With r2SCAN with independent particles and HSE06's gap, at long wavelengths, we obtain for SrAlSiN3 (Cc) (gap: HSE06, wavelength: 589, thickness: 500) a long-wave refractive index by independent particles of 2.08 and a long-wave birefringence by independent particles of 0.056.
With r2SCAN with independent particles and HSE06's gap, at long wavelengths, we obtain for inverse trirutile Mn2TeO6 (P42/mnm) (gap: HSE06, wavelength: 365, thickness: 500) a long-wave refractive index by independent particles of 2.68 and a long-wave birefringence by independent particles of 0.118.
Calculations on cubic antiperovskite BiCa3N (gap: own, wavelength: 589, thickness: 500) with r2SCAN with independent particles and r2SCANh's gap, at long wavelengths yield a long-wave refractive index by independent particles of 2.949 and a long-wave birefringence by independent particles of 0.000.
With r2SCAN with independent particles and r2SCANh's gap, at long wavelengths, we obtain for tetragonal BaO2 (I4/mmm) (gap: own, wavelength: 589, thickness: 500) a long-wave refractive index by independent particles of 1.829 and a long-wave birefringence by independent particles of 0.130. In the lab, BaO2 (I4/mmm) shows a refractive index of 1.775 (at 589 nm, middle principal value).
Calculations on WMn3O6 (R-3) (gap: HSE06, wavelength: 589, thickness: 500) with r2SCAN with independent particles and HSE06's gap, at long wavelengths yield a long-wave refractive index by independent particles of 2.34 and a long-wave birefringence by independent particles of 0.019.
Calculations on Ti2ThO6 (C2/c) (gap: HSE06, wavelength: 589, thickness: 500) with r2SCAN with independent particles and HSE06's gap, at long wavelengths yield a long-wave refractive index by independent particles of 2.181 and a long-wave birefringence by independent particles of 0.126.
With r2SCAN with independent particles and HSE06's gap, at long wavelengths, we obtain for MnBaPF (P4/nmm) (gap: HSE06, wavelength: 248, thickness: 500) a long-wave refractive index by independent particles of 2.56 and a long-wave birefringence by independent particles of 0.341.
Calculations on Ba2NiUO6 (Fm-3m) (gap: HSE06, wavelength: 218, thickness: 500) with r2SCAN+U with independent particles and HSE06's gap, at long wavelengths yield a long-wave refractive index by independent particles of 2.09 and a long-wave birefringence by independent particles of 0.000.
Calculations on stannite ZnCu2GeS4 (I-42m) (gap: HSE06, wavelength: 589, thickness: 500) with r2SCAN with independent particles and HSE06's gap, at long wavelengths yield a long-wave refractive index by independent particles of 2.624 and a long-wave birefringence by independent particles of 0.121. Measurements on ZnCu2GeS4 (phase not stated) find a refractive index of 2.65 (at 886 nm, at photon energy 1.4 eV).
With r2SCAN with independent particles and HSE06's gap, at long wavelengths, we obtain for AlGaCu2Te4 (I-4) (gap: HSE06, wavelength: 1550, thickness: 500) a long-wave refractive index by independent particles of 2.97 and a long-wave birefringence by independent particles of 0.011.
Calculations on AgAlO2 (Pna21) (gap: HSE06, wavelength: 589, thickness: 500) with r2SCAN with independent particles and HSE06's gap, at long wavelengths yield a long-wave refractive index by independent particles of 1.88 and a long-wave birefringence by independent particles of 0.008.
With r2SCAN+U with independent particles and r2SCAN+U's gap, at long wavelengths, we obtain for VIn3O6 (Ia-3) (gap: own, wavelength: 589, thickness: 50) a long-wave refractive index by independent particles of 2.13 and a long-wave birefringence by independent particles of 0.000.
With r2SCAN+U with independent particles and HSE06's gap, at long wavelengths, we obtain for Ni4MgO8 (R-3m) (gap: HSE06, wavelength: 589, thickness: 200) a long-wave refractive index by independent particles of 2.57 and a long-wave birefringence by independent particles of 0.438.
With r2SCAN+U with independent particles and HSE06's gap, at long wavelengths, we obtain for PtMnTeO6 (P-31c) (gap: HSE06, wavelength: 589, thickness: 200) a long-wave refractive index by independent particles of 2.24 and a long-wave birefringence by independent particles of 0.211.
With r2SCAN with independent particles and r2SCANh's gap, at long wavelengths, we obtain for Ti6Ba2O11N2 (Cm) (gap: own, wavelength: 589, thickness: 500) a long-wave refractive index by independent particles of 2.35 and a long-wave birefringence by independent particles of 0.186.
With r2SCAN+U with independent particles and r2SCAN+U's gap, at long wavelengths, we obtain for FeCaO2 (P-421m) (gap: own, wavelength: 589, thickness: 500) a long-wave refractive index by independent particles of 2.14 and a long-wave birefringence by independent particles of 0.091.